Calculated properties

Formula  Space group  System  Functional  Remark  Result
Sr2ScNbO6  No. 87  ε = +3% along [100], all other strain components zero  r²SCAN  -  strain energy E_s 8.867 meV per atom; stress along the uniaxial loading direction (positive for tension) 7.432 GPa
TbH2  No. 225  (111) in-plane biaxial strain of -0.75%  CHGNet 0.3.0 (machine-learned potential)  not the ground state  strain energy E_s 0.451 meV per atom; direction-averaged in-plane stress σ_ip (positive for tension) -0.955 GPa
InPO4  No. 62  uniaxially strained by -2.4% along [010]  r²SCAN  -  strain energy E_s 3.462 meV per atom; stress along the uniaxial loading direction (positive for tension) -3.364 GPa
C  -  sheet, +2% biaxial strain in its plane  GFN1-xTB (tight binding)  -  strain energy E_s 29.67 meV per atom; average in-plane stress σ_2D (+ tensile, − compressive) 8.666 N/m
W3MoO12  Pmm2  +2.4% uniaxial strain along [010], other dimensions held  GGA-PBE  -  strain energy E_s 7.604 meV per atom; stress along the uniaxial loading direction (positive for tension) 7.400 GPa
InGaAl4N6  No. 8  (100) in-plane biaxial strain of -1.6%  GGA-PBEsol  -  strain energy E_s 6.386 meV per atom; direction-averaged in-plane stress σ_ip (positive for tension) -5.583 GPa
CuAu-I-type Ga2SbAs  -  (100) in-plane biaxial strain of -0.8%  GGA-PBEsol  -  strain energy E_s 1.308 meV per atom; direction-averaged in-plane stress σ_ip (positive for tension) -0.991 GPa
tetragonal LaOF  No. 129  uniaxially strained by -2.4% along [110]  GGA-PBEsol  -  strain energy E_s 5.544 meV per atom; stress along the uniaxial loading direction (positive for tension) -4.468 GPa
trigonal Te  No. 152  (0001) in-plane biaxial strain of +2%  PBEsol+D3(BJ)  -  strain energy E_s 3.623 meV per atom; direction-averaged in-plane stress σ_ip (positive for tension) 0.954 GPa
Ca2Au2Pb  No. 127  ε = +2% along [110], all other strain components zero  r²SCAN  doubtful  strain energy E_s 2.685 meV per atom
NiAs-type TiS  -  uniaxially strained by +3% along [11-20]  GGA-PBE  -  strain energy E_s 5.637 meV per atom; stress along the uniaxial loading direction (positive for tension) 4.171 GPa
cubic InN  -  (111) in-plane biaxial strain of +2%  PET-MAD-S 1.6 (machine-learned potential)  -  strain energy E_s 10.72 meV per atom; direction-averaged in-plane stress σ_ip (positive for tension) 5.297 GPa
Hf3ZrC2N2  No. 139  (001) in-plane biaxial strain of -0.75%  SevenNet-0 (machine-learned potential)  -  strain energy E_s 2.379 meV per atom; direction-averaged in-plane stress σ_ip (positive for tension) -4.220 GPa
Al2NP  R3m  +1% biaxial strain in the (11-20) plane  LDA  -  strain energy E_s 2.188 meV per atom; direction-averaged in-plane stress σ_ip (positive for tension) 2.492 GPa
double perovskite Sr2MgMoO6  No. 87  uniaxially strained by +1.2% along [100]  r2SCAN+D3(BJ)  -  strain energy E_s 1.180 meV per atom; stress along the uniaxial loading direction (positive for tension) 2.574 GPa
columbite TiO2  -  uniaxially strained by +0.5% along [001]  vdW-DF-C09  -  strain energy E_s 0.219 meV per atom; stress along the uniaxial loading direction (positive for tension) 1.338 GPa